Simulation summary

polar Pca2_1 Hf0.5Zr0.5O2(001) slab between the O faces of two RuO2(100) electrodes shorted together, 8 cation planes thick, ordered alloy, rutile RuO2 strained to fit the film, abrupt single-domain model, polarization counted from cubic fluorite, with 1 O removed for each outermost cation at its top interface, polarized toward the top interface, at the interface that the polarization points toward
functional: r2SCAN+rVV10
remark: not checked against measurements; an electrode reconstructed; the film reconstructed here
surface density of contacts between the film's Zr and the electrode's O: 13.9 per nm²
minimum distance between Zr in the film and O in the electrode: 2.00 Å
average Zr(film)–O(electrode) contact distance: 2.16 Å
surface density of contacts between the film's Hf and the electrode's O: 10.1 per nm²
minimum distance between Hf in the film and O in the electrode: 2.01 Å
average Hf(film)–O(electrode) contact distance: 2.08 Å